Simulation summary

harmonic transition-state theory on RPBE//rev-vdW-DF2 run on the reaction MoH2Cp2* → MoH2(Cp)* + (Cp)* on Mo(110) precovered with 11.4 H per nm², 1.75 nm² cell (remark: an adsorbate's ring lies on the surface, and has nearly left its metal; an adsorbed state may be short-lived; may be too fast, as any rise to the separated fragments isn't counted) finished: decadic logarithm of the forward rate coefficient in s⁻¹ at 200 °C = 10.4, decadic logarithm of the forward rate coefficient in s⁻¹ at 300 °C = 10.8, decadic logarithm of the forward rate coefficient in s⁻¹ at 400 °C = 11.0
harmonic transition-state theory on optB88-vdW//rev-vdW-DF2 run on CH2NH2* → CH2NH* + H* on D0₂₃-ZrAl3(110), Al-terminated (remark: the same calculation in rev-vdW-DF2 missed its lab check on barriers) finished: decadic logarithm of the forward rate coefficient in s⁻¹ at 200 °C = -0.2, decadic logarithm of the forward rate coefficient in s⁻¹ at 300 °C = 2.1, decadic logarithm of the forward rate coefficient in s⁻¹ at 400 °C = 3.7, log10 of the reverse reaction rate per site in s⁻¹ at unit coverages and 300 °C = 2.8
harmonic transition-state theory on RPBE//rev-vdW-DF2 run on loss of one O atom from adsorbed OC(O)CHC(O)O to the Pt(111) surface, leaving OC(O)CHCO* and O* finished: decadic logarithm of the forward rate coefficient in s⁻¹ at 200 °C = 3.2, decadic logarithm of the forward rate coefficient in s⁻¹ at 300 °C = 4.9, decadic logarithm of the forward rate coefficient in s⁻¹ at 400 °C = 6.2, log10 of the reverse reaction rate per site in s⁻¹ at unit coverages and 300 °C = 3.6
harmonic transition-state theory on RPBE//rev-vdW-DF2 run on reaction Rh(acac)(cod)* + O* → Rh(CH3C(O)CHC(CH2)O)(cod)* + OH* on Rh(100), acac: acetylacetonate, cod: 1,5-cyclooctadiene finished: log₁₀(k1/s⁻¹), forward step, per site with θ = 1 for each adsorbed reactant, T = 200 °C = 2.8, log₁₀(k1/s⁻¹), forward step, per site with θ = 1 for each adsorbed reactant, T = 300 °C = 4.4, log₁₀(k1/s⁻¹), forward step, per site with θ = 1 for each adsorbed reactant, T = 400 °C = 5.6